First-principles data

* decomposition of surface-bound CH3C(CH2)N to surface-bound CH3C(CH)N and hydrogen adatom on Mo(321): harmonic transition-state theory on r2SCAN+rVV10//rev-vdW-DF2 (remark: the same calculation in rev-vdW-DF2 missed its lab check on barriers) log10 of the rate constant of the forward reaction in s⁻¹ at 200 °C 9.1, log10 of the rate constant of the forward reaction in s⁻¹ at 300 °C 9.9, log10 of the rate constant of the forward reaction in s⁻¹ at 400 °C 10.5, lg(k_rev/s⁻¹) at 300 °C, site-normalised, unit coverages 3.1
* the reaction HI* + O* → OH* + I* on Ru(0001) precovered with 11.8 O per nm², 1.02 nm² cell: harmonic transition-state theory on rev-vdW-DF2 (remark: this method missed its lab check on clean surfaces' barriers) log10 of the forward rate constant in s⁻¹ at 200 °C, per site at unit coverages 9.0, log10 of the forward rate constant in s⁻¹ at 300 °C, per site at unit coverages 9.6, log10 of the forward rate constant in s⁻¹ at 400 °C, per site at unit coverages 10.0, lg(k_rev/s⁻¹) at 300 °C, site-normalised, unit coverages 0.9
* the reaction acac* + HCOOH* → Hacac* + HCOO* on Rh(111), Hacac: acetylacetone (enol), acac: acetylacetonate: harmonic transition-state theory on optB88-vdW//rev-vdW-DF2 (remark: the same calculation in rev-vdW-DF2 missed its lab check on barriers) log10 of the forward rate constant in s⁻¹ at 200 °C, per site at unit coverages 12.5, log10 of the forward rate constant in s⁻¹ at 300 °C, per site at unit coverages 12.5, log10 of the forward rate constant in s⁻¹ at 400 °C, per site at unit coverages 12.4, lg(k_rev/s⁻¹) at 300 °C, site-normalised, unit coverages 9.3
* the reaction IrF6* + AlH2* → IrF5* + AlH2F* on Ir(111): harmonic transition-state theory on rev-vdW-DF2 (remark: this method missed its lab check on barriers; a bond is so stretched that an adsorbate may be little more than its pieces; a lower path, on which other bonds change too, may exist) log10 of the forward rate constant in s⁻¹ at 200 °C, per site at unit coverages 10.7, log10 of the forward rate constant in s⁻¹ at 300 °C, per site at unit coverages 10.9, log10 of the forward rate constant in s⁻¹ at 400 °C, per site at unit coverages 11.1, lg(k_rev/s⁻¹) at 300 °C, site-normalised, unit coverages -16.7